First-principles data

Task: estimate the DFT-r2SCAN result for the (110) surface of TiMn3Co8Si4 (Pm-3m).
Answer: specific surface energy 2.42 J/m^2

Task: estimate the DFT-r2SCAN result for GdRuO₄(111) surface (Pca2₁, no. 29) (remark: may be polar).
Answer: specific surface energy 1.02 J/m^2

Q: What does DFT-r2SCAN give for Hf₅Zn₄(109) surface (I4/mmm, no. 139)?
A: The specific surface energy is 1.93 J/m^2.

Experimentally, SiO2 (amorphous) has a mean surface energy of 0.27 J/m² (surface enthalpy).
Q: What does DFT-r2SCAN give for alpha-cristobalite SiO₂(110) surface (P4₁2₁2, no. 92)?
A: The specific surface energy is 1.99 J/m^2.